Rb3NbO8 (space group I-42m)
functional: GW (G₀W₀@HSE06)
theoretical band gap Eg: 6.27 eV